DFT-r2SCAN run on HfTaMn2 [P4/mmm] finished: theoretical band gap with spin-orbit coupling = 0.00 eV
DFT-r2SCAN run on Ti5Ge2.25Ga0.75 [P63/mcm], disordered solid solution finished: volume = 16.1 Å³/atom
r2SCAN+rVV10 with HSE06 band edges run on AgCuZnSnTe4 [I-4], tin-site antimony (Sb_Sn), growth conditions most conducive to defect formation finished: formation energy with Fermi level at valence band top (charge +1) = 0.54 eV, formation energy with Fermi level at valence band top (charge 0) = 0.68 eV, formation energy with Fermi level at valence band top (charge -1) = 1.24 eV
DFT-HSE06 run on IGZO [P2/m], gallium-site tin adjacent to zinc-site lithium (Sn_Ga–Li_Zn), ordered mixed crystal (remark: shallow levels aren't counted) finished: highest stable charge = 2 e, lowest stable charge = 0 e
DFT-r2SCAN run on TaMn2 [P63/mmc], (10-10) surface, ending in Mn over 2 Ta finished: tensile surface stress averaged over directions = -0.2 N/m
r2SCAN with HSE06 band edges run on AgCuGeSe3 [Cc], copper-site magnesium (Mg_Cu), growth conditions most conducive to defect formation (remark: further charges may be stable) finished: formation energy with Fermi level in mid gap = 0.28 eV
r2SCAN+U run on BaMo0.2Zr0.8(PO4)2 [C2/m], disordered solid solution finished: mixing energy = 0.9 meV/atom, interaction parameter = 0.069 eV per shared site, density = 3.90 g/cm³, volume above Vegard's law = 0.1 %
DFT-HSE06 run on diamond cubic Si [Fd-3m], N on Si's site next to Sn on Si's site finished: binding energy (positive if they attract) (N_Si(+1) + Sn_Si(0) → N_Si–Sn_Si(+1)) = 0.64 eV, binding energy (positive if they attract) (N_Si(0) + Sn_Si(0) → N_Si–Sn_Si(0)) = 0.41 eV, binding energy (positive if they attract) (N_Si(-1) + Sn_Si(0) → N_Si–Sn_Si(-1)) = 0.37 eV
r2SCAN+rVV10 run on PaSiBr [R-3m] finished: magnetisation = 0.17 T, spin polarisation at Fermi level = 30 %
r2SCAN with HSE06 band edges run on CaCu2S2 [P-3m1] finished: p type limit above valence band = -0.57 eV, n type limit below conduction band = 1.55 eV
PBE0 run on disilicon dinitride oxide [Cmc21], silicon-site phosphorus adjacent to silicon-site aluminum (P_Si–Al_Si) finished: binding energy (positive if they attract) (Al_Si(0) + P_Si(+1) → Al_Si–P_Si(+1)) = 0.48 eV, binding energy (positive if they attract) (Al_Si(-1) + P_Si(+1) → Al_Si–P_Si(0)) = 1.05 eV, binding energy (positive if they attract) (Al_Si(-1) + P_Si(-1) → Al_Si–P_Si(-2)) = -0.38 eV
DFT-HSE06 run on NaErO2 [C2/c], interstitial H (remark: 4f levels left out) finished: transition level above valence band (+1/-1) = 4.12 eV, transition level below conduction band (+1/-1) = 1.75 eV
DFT-r2SCAN run on CaF2 [Fm-3m], vacancy of Ca next to a vacancy of Ca (remark: the host may rearrange around v_Ca–v_Ca(0); the host may rearrange around v_Ca–v_Ca(-1)) finished: transition level above valence band (0/-1) = 0.44 eV
DFT-r2SCAN run on AgPdRhO4 [Imma], (110) face, terminated by 2 O over PdRh and, on the other side, terminated by Ag over 2 O finished: mean surface energy = 1.28 J/m², mean tensile surface stress averaged over directions = 0.3 N/m
DD-RSH-CAM run on 3R-molybdenum diselenide, molybdenum-site niobium (Nb_Mo) finished: transition level above valence band (0/-1) = 0.08 eV, transition level below conduction band (0/-1) = 1.29 eV
r2SCAN+rVV10 run on Ba3Zn2As4 [C2/m], (001) face, terminated by Ba over As finished: outer atoms move out from slab middle (Ba) = -0.23 Å